{"formula": "the reaction Ru(C6H6)(chd)* → Ru(chd)* + C6H6* on Ru(10-15) precovered with 5.9 NH per nm²", "case": "1.69 nm² cell, chd: 1,3-cyclohexadiene", "xc": "harmonic transition-state theory on RPBE//rev-vdW-DF2", "remark": "the layer rearranges into a higher form than its reference, and a lower one may exist; the search may have missed a lower arrangement of the layer; may be too fast, as any rise to the separated fragments isn't counted; the reactant is unbound in this method, so this means little", "log10 of the forward rate coefficient in s⁻¹ at 200 °C": 6.7, "log10 of the forward rate coefficient in s⁻¹ at 300 °C": 7.9, "log10 of the forward rate coefficient in s⁻¹ at 400 °C": 8.7}
{"formula": "reaction NiCp(NO)* → Ni(NO)* + (Cp)* on Ni-terminated δ-Ni2Si(100) (axes b < a < c) precovered with 3.8 Cl per nm²", "case": "1.05 nm² cell", "xc": "harmonic transition-state theory on optB88-vdW//rev-vdW-DF2", "remark": "the same calculation in rev-vdW-DF2 missed its lab check on clean surfaces' barriers; the layer rearranges into a higher form than its reference, and a lower one may exist; an adsorbate's ring lies on the surface, and has nearly left its metal; the barrier may be too high, as the path starts above the reactants' lowest state; may be too fast, as any rise to the separated fragments isn't counted", "log10 of the forward rate coefficient in s⁻¹ at 200 °C": 1.2, "log10 of the forward rate coefficient in s⁻¹ at 300 °C": 3.4, "log10 of the forward rate coefficient in s⁻¹ at 400 °C": 5.0}
{"formula": "Rh(211)-mediated conversion of Rh(cyclo[C(CHCH3)CHCHCHCH])(1,3-CHD)* to Rh(1,3-CHD)* and cyclo[C(CHCH3)CHCHCHCH]*", "case": "chd: 1,3-cyclohexadiene", "xc": "harmonic transition-state theory on r²SCAN+rVV10//rev-vdW-DF2", "remark": "the same calculation in rev-vdW-DF2 missed its lab check on barriers; an adsorbate's ring lies on the surface, and has nearly left its metal; the slab's lower magnetic state isn't used", "log10 of the forward rate coefficient in s⁻¹ at 200 °C": 9.4, "log10 of the forward rate coefficient in s⁻¹ at 300 °C": 9.9, "log10 of the forward rate coefficient in s⁻¹ at 400 °C": 10.3}
{"formula": "decomposition of chemisorbed or physisorbed Al(CH3)F2 to surface-bound Al(CH3)F and F on Al/Ru-terminated RuAl(110)", "xc": "harmonic transition-state theory on rev-vdW-DF2", "remark": "this method missed its lab check on barriers", "log10 of the forward rate coefficient in s⁻¹ at 200 °C": 8.0, "log10 of the forward rate coefficient in s⁻¹ at 300 °C": 8.9, "log10 of the forward rate coefficient in s⁻¹ at 400 °C": 9.6, "common logarithm of the rate constant of the back reaction in s⁻¹ per site, at 300 °C and unit coverages": 12.9, "log10 of the reaction probability per gas-surface collision at 300 °C": 0.0}
{"formula": "reaction Ir(C2H4)2(acac)* + O* → Ir(C2H4)2* + CH3C(O)2CHC(CH3)O* on Ir(111) precovered with 7.4 O per nm²", "case": "1.61 nm² cell, acac: acetylacetonate", "xc": "harmonic transition-state theory on rev-vdW-DF2", "remark": "this method missed its lab check on clean surfaces' barriers; only an estimate, as no saddle converged; may be too fast, as any rise to the separated fragments isn't counted", "log10 k_fwd (s⁻¹ per site, unit coverages) at 200 °C": -8.6, "log10 k_fwd (s⁻¹ per site, unit coverages) at 300 °C": -4.4, "log10 k_fwd (s⁻¹ per site, unit coverages) at 400 °C": -1.5}
{"formula": "Ti(HBr)NBr* → TiNBr* + HBr* on N/Ti-terminated TiN(100)", "xc": "harmonic transition-state theory on RPBE//rev-vdW-DF2", "remark": "freeing the products takes more than this barrier; a reactant or product has no intact minimum", "log10 of the forward rate coefficient in s⁻¹ at 200 °C": 10.4, "log10 of the forward rate coefficient in s⁻¹ at 300 °C": 10.9, "log10 of the forward rate coefficient in s⁻¹ at 400 °C": 11.2}
{"formula": "cleavage of adsorbed SiHCl3 to adsorbed SiCl3 plus adsorbed H on Ni/Si-terminated NiSi(111) precovered to 1.9 dmap per nm²", "case": "1.54 nm² cell, dmap: 1-dimethylamino-2-propoxide", "xc": "harmonic transition-state theory on optB88-vdW//rev-vdW-DF2", "remark": "the same calculation in rev-vdW-DF2 missed its lab check on clean surfaces' barriers; the layer has a lower arrangement that the search missed; the barrier may be too low, as DFT didn't follow the whole path; may be too fast, as any rise to the separated fragments isn't counted", "log10 of the forward rate coefficient in s⁻¹ at 200 °C": 9.8, "log10 of the forward rate coefficient in s⁻¹ at 300 °C": 10.4, "log10 of the forward rate coefficient in s⁻¹ at 400 °C": 10.8, "log10 of the reactive sticking coefficient at 300 °C, neglecting site blocking by the layer": -1.3}
{"formula": "reaction Al(CH3)3Cl* → Al(CH3)2Cl* + CH3* on Al/Cu-terminated η2-CuAl(001) (axes b < c < a)", "xc": "harmonic transition-state theory on r²SCAN+rVV10//rev-vdW-DF2", "remark": "the same calculation in rev-vdW-DF2 missed its lab check on barriers; further bonds break past the saddle", "log10 of the forward rate coefficient in s⁻¹ at 200 °C": 10.7, "log10 of the forward rate coefficient in s⁻¹ at 300 °C": 10.9, "log10 of the forward rate coefficient in s⁻¹ at 400 °C": 11.0, "common logarithm of the rate constant of the back reaction in s⁻¹ per site, at 300 °C and unit coverages": 4.3}